formula & symmetry & system & functional & result \\
\hline
tetragonal TiNiCuSi₂ & I4̄m2, tetragonal & - & LDA & density of states within about 0.2 eV of the Fermi level 0.371 states/eV per atom \\
hexagonal Mg₄IrPtSi₂ & P6̄m2, hexagonal & with the lattice vectors of Mg₄IrPtAl₂ & LDA & density of states within about 0.2 eV of the Fermi level 0.163 states/eV per atom \\
Ba2IrNiO6 & Fm-3m & - & PBEsol & density of states within about 0.2 eV of the Fermi level 0.333 states/eV per atom; spin polarisation near the Fermi level 54.45 %; largest spin moment on one atom 1.677 μB \\
ε-FeSi-type nickel monosilicide & - & under uniaxial strain of +1.2% in the [111] direction & r2SCAN & density of states within about 0.2 eV of the Fermi level 0.312 states/eV per atom; energy relative to the unstrained cell 1.077 meV/atom; uniaxial stress, positive in tension 2.408 GPa \\